Computed values

Q: What does r²SCAN+rVV10 give for I4/mmm Ba2ZrO4(001) on Fdd2 Sr3As4(110)?
A: The work of separation W_sep is 0.66 J m-2, the shortest distance across the interface is 2.44 Å and the interface dipole Δ is -1.51 eV.

Q: What does r²SCAN+rVV10 give for Ga7Te10 (01-12) with an AlInAs2 (112) [zincblende (110)] overlayer?
A: The work of separation W_sep is 0.63 J m-2, the shortest distance across the interface is 2.40 Å and the interface dipole Δ is -0.07 eV.

Task: estimate the r²SCAN+rVV10 result for K2PtCl6 (100) with an Ag3AsS4 (110) overlayer.
Answer: work of separation W_sep 0.17 J m-2, shortest distance across the interface 2.83 Å and interface dipole Δ 0.27 eV

Q: What does r²SCAN+rVV10 give for V8N (100) with an Ir2P (100) overlayer?
A: The work of separation W_sep is 6.79 J m-2, the shortest distance across the interface is 2.34 Å and the contact potential difference Φ(Ir2P) − Φ(V8N) is 0.25 eV.

Task: estimate the r²SCAN+rVV10 result for Pbca HfO2(001) on P4/nmm Ba2OTe(001).
Answer: work of separation W_sep 0.59 J m-2, shortest distance across the interface 2.76 Å and interface dipole Δ 0.83 eV

Q: What does r²SCAN+rVV10 give for monoclinic Ga2O3 (100) with a TiO2 (100) [P42/mnm] overlayer?
A: The work of separation W_sep is 0.71 J m-2, the shortest distance across the interface is 1.92 Å and the interface dipole Δ is 0.55 eV.

Task: estimate the r²SCAN+rVV10 result for RuGa2 (001) with a SrF2 (111) overlayer.
Answer: work of separation W_sep 0.44 J m-2, shortest distance across the interface 2.54 Å and interface dipole Δ -0.90 eV

Q: What does r²SCAN+rVV10 give for LuIr2 (110) with a TiSb2 (101) overlayer?
A: The work of separation W_sep is 3.24 J m-2, the shortest distance across the interface is 2.40 Å and the contact potential difference Φ(TiSb2) − Φ(LuIr2) is -0.32 eV.

Task: estimate the r²SCAN+rVV10 result for Gd3BiO3 (100) with a HfW2 (100) overlayer (remark: this method failed a lab check: work of separation).
Answer: work of separation W_sep 2.13 J m-2

Task: estimate the r²SCAN+rVV10 result for Ag (001)/MoO2 (100) (tugarinovite type).
Answer: work of separation W_sep 1.09 J m-2, Wad (capped at 2γ_metal) 1.09 J m-2, angle of contact 99 deg and film–substrate separation 2.04 Å

Q: What does r²SCAN+rVV10 give for CdCN2 (01-12) with a ScPdSb (110) overlayer?
A: The work of separation W_sep is 1.24 J m-2, the shortest distance across the interface is 2.12 Å and the interface dipole Δ is 0.34 eV.

Task: estimate the r²SCAN+rVV10 result for AlB2-type YSi2 (10-10) with a Sc3InN (100) overlayer.
Answer: work of separation W_sep 2.56 J m-2, shortest distance across the interface 1.88 Å and contact potential difference Φ(Sc3InN) − Φ(YSi2) -1.18 eV